First-principles data

OFR2 predicts that LuSi (Cmcm, orthorhombic) has a DOS within ~0.2 eV of E$_{F}$ of 0.441 states/eV per atom and a Fermi-surface average of v$_{F}$ of 5.103 10⁵ m/s.
DFT (PBEsol) predicts that NdInOSe$_{2}$ (P4/nmm, tetragonal) (at a pressure of 4.5 GPa) has a DOS within ~0.2 eV of E$_{F}$ of 1.247 states/eV per atom, a spin polarisation of the electronic states near the Fermi level of 92.62 % and a maximum spin magnetic moment on a single atom of 2.786 μB.
hybrid DFT (HSE06) predicts that BaRh$_{2}$GaAs (I4mm, tetragonal) ((100)-plane biaxial strain: +1%) has a DOS within ~0.2 eV of E$_{F}$ of 0.203 states/eV per atom, a strain-induced change in total energy of 1.669 meV/atom and a mean in-plane stress σ$_{∥}$ (positive = tensile) of 1.232 GPa.
DFT-LDA gives InGe$_{2}$Te$_{3}$ (P-3m1, trigonal) (at the lattice parameters of InSn$_{2}$Te$_{3}$) a DOS within ~0.2 eV of E$_{F}$ of 0.458 states/eV per atom.
DFT (PBEsol) gives LaCuZnAl$_{2}$ (I-4m2, tetragonal) (at the lattice parameters of LaAuZnAl$_{2}$) a DOS within ~0.2 eV of E$_{F}$ of 0.456 states/eV per atom, a Drude ħω_p (rms average over x, y and z) of 5.090 eV, a bare in-plane plasma frequency ω$_{p}$,ab of 4.907 eV, a Drude plasma energy ħω_p along the c axis of 5.438 eV, a (ρλ)_avg over directions of 13.33 10⁻¹⁶ Ω m² and a resistivity–mean free path product in the basal plane of 14.34 10⁻¹⁶ Ω m².
hybrid DFT (HSE06) gives In$_{2}$BiSe (R-3m, rhombohedral) a DOS within ~0.2 eV of E$_{F}$ of 0.331 states/eV per atom, a Fermi-surface average of v$_{F}$ of 10.61 10⁵ m/s, an isotropic shear modulus μ (Hill approximation) of 14.13 GPa, an aggregate Young's modulus Y (VRH) of 38.82 GPa, an elastic stiffness constant C$_{11}$ of 69.00 GPa and an elastic stiffness constant C$_{12}$ of 40.99 GPa.
revTPSS gives Mg$_{2}$NiAg$_{3}$ (R-3m, rhombohedral) (at the lattice parameters of Mg$_{2}$NiCu$_{3}$) a DOS within ~0.2 eV of E$_{F}$ of 0.358 states/eV per atom.
DFT (r2SCAN) predicts that VTi$_{2}$SiC$_{4}$ (P3m1, trigonal) has a DOS within ~0.2 eV of E$_{F}$ of 0.321 states/eV per atom.
DFT (r2SCAN) predicts that Ge$_{4}$C (R3m, rhombohedral) (biaxially strained by +3% in the (0001) plane, cell otherwise fixed) has a DOS within ~0.2 eV of E$_{F}$ of 0.095 states/eV per atom, a strain-induced change in total energy of 20.59 meV/atom and a mean in-plane stress σ$_{∥}$ (positive = tensile) of 5.579 GPa.
DFT-LDA gives CaFeMnGe$_{2}$ (I-4m2, tetragonal) a DOS within ~0.2 eV of E$_{F}$ of 0.687 states/eV per atom, a spin polarisation of the electronic states near the Fermi level of -35.61 % and a maximum spin magnetic moment on a single atom of 1.970 μB.
DFT (r2SCAN) gives Zr$_{2}$As (I4/mmm, tetragonal) (at a pressure of 16 GPa) a DOS within ~0.2 eV of E$_{F}$ of 0.500 states/eV per atom.
DFT-LDA predicts that Zr$_{2}$RhZn (Fm-3m, cubic) has a DOS within ~0.2 eV of E$_{F}$ of 0.983 states/eV per atom and a Fermi-surface average of v$_{F}$ of 3.324 10⁵ m/s.